DFT results

An As atom (in AsH2; bonded to 2 H, and to Si of the surface) of reacted AsH3 (split into AsH2 (on Si) and H (on Si)) on bare (100)-oriented silicon surface with asymmetric dimers in a primitive (2×2) pattern (areal coverage of 0.85 per square nanometer) was studied in PBEsol ΔSCF on r2SCAN+rVV10 geometries (remark: not checked against measurements; other products may be lower), where its As 3d5/2 binding energy shift relative to As bonded to 3 H in gas-phase AsH3 equals -2.53 eV.

A surface As atom (bonded to 3 Ga, and to Si of the adsorbate; 0.4 Å below the adsorbate-free surface's top heavy atom) beside reacted SiH2Cl2 (split into ClH2Si (on As) and Cl (on Ga)) on bare GaAs(110) surface (areal coverage of 0.74 per square nanometer) was studied in r2SCAN ΔSCF on r2SCAN+rVV10 geometries (remark: its lab check passed, but had no case like this; other products may be lower), where its ΔEB(As 3d5/2) relative to the substrate line equals 0.52 eV, its As 3d5/2 core-level shift excluding final-state screening, relative to the same line of the substrate equals 0.26 eV and its final-state relaxation term in BE(As 3d5/2) − BE(substrate As 3d5/2) equals 0.26 eV.

Within HSE06 ΔSCF on r2SCAN+rVV10 geometries, an As atom (in AsH2; bonded to 2 H, and to Ge of the surface) of reacted AsH3 (split into AsH2 (on Ge) and H (on Ge)) on bare (100)-oriented germanium surface with asymmetric dimers in a primitive (2×2) pattern (areal coverage of 0.78 per square nanometer) (remark: not checked against measurements; other products may be lower) is found to have an As 3d5/2 binding energy shift relative to As bonded to 3 H in gas-phase AsH3 of -2.88 eV.

Within PBEsol ΔSCF on r2SCAN+rVV10 geometries, an As atom (bonded to 3 H, and to Ni of the surface) of intact adsorbed AsH3 on bare NiAl(110) surface (areal coverage of 1.08 per square nanometer) (remark: not checked against measurements; at best metastable, as a reacted form is lower) is found to have an As 3d5/2 binding energy shift relative to As bonded to 3 H in gas-phase AsH3, with the work function of the adsorbate-free surface added of -1.54 eV.